Simulation summary

Calculations on Na$_{3}$CeZr$_{2}$Te$_{6}$ (C2/m) with HSE06 yield a calculated band gap of 0.00 eV.

With r2SCAN shifted to the HSE06 gap, we obtain for Li$_{2}$CaTa$_{2}$O$_{7}$ (Cmcm) a refractive index for 589 nm light polarised parallel to the a-axis of 2.06, a refractive index for 589 nm light polarised parallel to the b-axis of 2.03 and a refractive index n$_{c}$ at 589 nm of 2.03.

Calculations on RbCaTiBr$_{6}$ (C2/c) with r2SCAN+U+rVV10 yield an effective density of states in the valence band at 300 K of 2.6e+20 cm⁻³, a separation of the two highest valence bands in the VBM spin channel of 0.00 eV and a ΔE to VB top of opposite spin of 1.15 eV.

With r2SCAN, we obtain for ZnSiO3 (Ibam) a m$_{e}$* (DOS) of 0.45 m_e, an effective density of states in the conduction band at 300 K of 7.5e+18 cm⁻³, an energy separation to the next conduction band of 2.68 eV, a hole eff. mass of 9.8 m_e, an effective hole mass for density of states calculations of 14 m_e and an effective density of states in the valence band at 300 K of 1.3e+21 cm⁻³.

Calculations on Rh$_{8}$SnGe$_{2}$ (Immm) with r2SCAN yield a color coordinate L* of 85, an a* of 1, a CIELAB yellow-blue coordinate b* of 1 and a C* (CIELAB color) of 1.

With r2SCAN+rVV10, we obtain for Ba3CeCrS6 (R-3c) a magnetic moment of 0.09 μ_B/atom.

Calculations on YBiMg2O6 (R3) with r2SCAN+SOC yield a spin splitting of the valence band of 14 meV and a spin-orbit-induced spin splitting in the conduction band of 0.00 meV.

With HSE06, we obtain for MgZrMoO$_{6}$ (P4$_{2}$nm) a calculated E$_{g}$ (direct) of 3.03 eV and a calculated electronic band gap E$_{g}$ with SOC included of 3.03 eV.

With r2SCAN+rVV10, we obtain for Ba2AgZn3Bi4 (P-4m2) a g(E$_{F}$) of 0.30 per eV per atom.

Calculations on Pd8ZnAl2 (C2/m) with r2SCAN yield a first-neighbor distance r(Pd–Al) of 2.48 Å and a first-neighbor distance r(Pd–Zn) of 2.53 Å.

With r2SCAN, we obtain for ZnSc$_{3}$N$_{2}$ (P6$_{3}$/mmc) an average Bader volume of Zn of 26.8 Å3, an average Bader volume of Sc of 10.1 Å3 and an average Bader volume of N of 14.3 Å3.

Calculations on ZnMnIn$_{2}$F$_{6}$ (Fm$\bar{3}$m) with r2SCAN+U yield a CBM effective mass of 0.49 m_e.

Calculations on MnTaTe$_{4}$ (P$\bar{3}$m1) with r2SCAN+rVV10 yield a volume scaling exponent of the magnetic moment of 0.43 and an incompressibility K of 27.0 GPa.

Calculations on La$_{2}$Ir$_{3}$CuGe$_{4}$ (P$\bar{4}$m2) with r2SCAN yield an average volume per atom of 18.8 A^3/atom.

With r2SCAN, we obtain for Pd$_{2}$AuSn$_{4}$ (R$\bar{3}$m) an interband contribution to ε$_{2}$ at 3 eV of 11 and an interband contribution to ε$_{2}$ at 5 eV of 5.3.

With r2SCAN+U, we obtain for mullite-type NdMn$_{2}$O$_{5}$ a net magnetic moment excluding 4f moments of 0.00 μB per formula unit.